crystal, symmetry, system, method, result, observed
Li4BaP2, R-3m, -, r²SCAN, mass density 2.80 g/cc; energy relative to the most stable decomposition products -12 meV atom⁻¹; atomization energy per atom 3.10 eV per atom, -
brownmillerite-type Sr2In2O5, -, -, r²SCAN, mass density 5.73 g/cc; energy relative to the most stable decomposition products 46 meV atom⁻¹; atomization energy per atom 4.87 eV per atom, -
Ca3GaAs3, Pnma, -, r²SCAN, mass density 4.02 g/cc; energy relative to the most stable decomposition products -22 meV atom⁻¹; atomization energy per atom 3.73 eV per atom, "density = 4.02 g/cm³ (orthorhombic, calculated from X-ray cell)"
orthorhombic CuS, -, -, r²SCAN, mass density 4.74 g/cc; energy relative to the most stable decomposition products 8 meV atom⁻¹; atomization energy per atom 3.70 eV per atom; N(EF) 0.28 per eV per atom, "CuS (P63/mmc): density = 4.6 g/cm³ (288 to 298 K), cohesive energy = 670.2 kJ/mol (298 K)"
Zr2InN, P63/mmc, -, r²SCAN, mass density 7.40 g/cc; energy relative to the most stable decomposition products -18 meV atom⁻¹; atomization energy per atom 5.87 eV per atom; N(EF) 0.40 per eV per atom, "density = 7.53 g/cm³ (hexagonal, X-ray density)"
Sb3Te2, P-3m1, -, r²SCAN, mass density 6.19 g/cc; energy relative to the most stable decomposition products 6 meV atom⁻¹; atomization energy per atom 2.51 eV per atom; N(EF) 0.03 per eV per atom, -
CdTeI, C2/m, -, r²SCAN+rVV10, mass density 5.47 g/cc; energy relative to the most stable decomposition products 30 meV atom⁻¹; atomization energy per atom 2.24 eV per atom, -
BaCaZnP2, Cmc21, -, r²SCAN+rVV10, mass density 4.13 g/cc; energy relative to the most stable decomposition products -32 meV atom⁻¹; atomization energy per atom 3.82 eV per atom, -
Ta3Zn, Fm-3m, -, r²SCAN, mass density 14.78 g/cc; energy relative to the most stable decomposition products 219 meV atom⁻¹; atomization energy per atom 6.19 eV per atom; N(EF) 0.90 per eV per atom, -
CaRuSi2, P21/m, -, r²SCAN, mass density 4.54 g/cc; energy relative to the most stable decomposition products -21 meV atom⁻¹; atomization energy per atom 5.12 eV per atom; N(EF) 0.37 per eV per atom, -
Zr2GeTe, P63/mmc, treated as non-magnetic, r²SCAN, mass density 7.01 g/cc; atomization energy per atom 5.29 eV per atom; N(EF) 0.205 per eV per atom, -
Fe5Rh4Ge, C2/m, -, r²SCAN, mass density 9.65 g/cc; energy relative to the most stable decomposition products 25 meV atom⁻¹; atomization energy per atom 5.15 eV per atom; N(EF) 0.71 per eV per atom, -
BiSb2Te3, P-3m1, -, HSE06+D3, mass density 7.48 g/cc; energy relative to the most stable decomposition products 7 meV atom⁻¹, -
CaLaPt8B2, P6/mmm, -, r²SCAN, mass density 14.87 g/cc; energy relative to the most stable decomposition products -25 meV atom⁻¹; atomization energy per atom 6.17 eV per atom; N(EF) 0.30 per eV per atom, -
A15 V3Ni, -, -, r²SCAN, mass density 7.03 g/cc; energy relative to the most stable decomposition products -41 meV atom⁻¹; atomization energy per atom 4.84 eV per atom; N(EF) 0.96 per eV per atom, -
GaS2, P-1, -, r²SCAN+D4, mass density 3.31 g/cc; energy relative to the most stable decomposition products 120 meV atom⁻¹, -
AgSnSe2, I41/amd, -, r²SCAN+rVV10, mass density 7.02 g/cc; energy relative to the most stable decomposition products 25 meV atom⁻¹; atomization energy per atom 3.34 eV per atom; N(EF) 0.36 per eV per atom, "AgSnSe2 (cubic, Fm-3m): density = 6.98 g/cm³ (X-ray density)"
YBeBi, Cmcm, -, r²SCAN+rVV10, mass density 6.95 g/cc; energy relative to the most stable decomposition products 458 meV atom⁻¹; atomization energy per atom 3.91 eV per atom; N(EF) 0.50 per eV per atom, -
Cu5ZnGa4, P4/mmm, -, r²SCAN, mass density 8.35 g/cc; energy relative to the most stable decomposition products 102 meV atom⁻¹; atomization energy per atom 3.25 eV per atom; N(EF) 0.29 per eV per atom, -
Ca2Ti3O8, C2/m, -, r²SCAN, mass density 3.66 g/cc; energy relative to the most stable decomposition products 9 meV atom⁻¹; atomization energy per atom 6.56 eV per atom, -
YFeO3, R-3c, -, r²SCAN+U, mass density 5.65 g/cc; energy relative to the most stable decomposition products 74 meV atom⁻¹, "YFeO3 (perovskite, Pnma): density = 5.667 g/cm³ (from unit-cell volume)"
Hf2CuGe4, Cmcm, -, r²SCAN+rVV10, mass density 10.15 g/cc; energy relative to the most stable decomposition products -7 meV atom⁻¹; atomization energy per atom 5.33 eV per atom; N(EF) 0.25 per eV per atom, -
Sc2GeO5, C2/c, -, r²SCAN+rVV10, mass density 4.08 g/cc; energy relative to the most stable decomposition products 57 meV atom⁻¹; atomization energy per atom 6.47 eV per atom, -
MgV2O5, Cmcm, -, r²SCAN, mass density 3.40 g/cc; energy relative to the most stable decomposition products 32 meV atom⁻¹; atomization energy per atom 5.89 eV per atom, -
Hf2Te, C2/m, -, r²SCAN+rVV10, mass density 11.32 g/cc; energy relative to the most stable decomposition products 10 meV atom⁻¹; atomization energy per atom 5.87 eV per atom; N(EF) 0.61 per eV per atom, -
In2BiSe, I41/amd, -, r²SCAN+rVV10, mass density 7.85 g/cc; energy relative to the most stable decomposition products 44 meV atom⁻¹; atomization energy per atom 2.94 eV per atom; N(EF) 0.28 per eV per atom, -
MgBeS2, I-42d, -, r²SCAN, mass density 2.23 g/cc; energy relative to the most stable decomposition products 63 meV atom⁻¹; atomization energy per atom 4.24 eV per atom, -
Zn4TeS3, Pmn21, -, r²SCAN+rVV10, mass density 4.73 g/cc; energy relative to the most stable decomposition products 35 meV atom⁻¹; atomization energy per atom 3.14 eV per atom, -
Zn4Si2O7(OH)2·H2O, Imm2, -, r²SCAN, mass density 3.48 g/cc; energy relative to the most stable decomposition products 14 meV atom⁻¹; atomization energy per atom 4.53 eV per atom, "density = 3.45 g/cm³ (hemimorphite, specific gravity)"
MnMoN2, Pbcm, -, r²SCAN, mass density 7.39 g/cc; energy relative to the most stable decomposition products 11 meV atom⁻¹; atomization energy per atom 5.24 eV per atom, -
O3-NaScO2, R-3m, -, r²SCAN, mass density 3.56 g/cc; energy relative to the most stable decomposition products -195 meV atom⁻¹; atomization energy per atom 5.81 eV per atom, -
Cu3Si2, R-3m, -, r²SCAN, mass density 6.72 g/cc; energy relative to the most stable decomposition products 187 meV atom⁻¹; atomization energy per atom 4.08 eV per atom; N(EF) 0.26 per eV per atom, -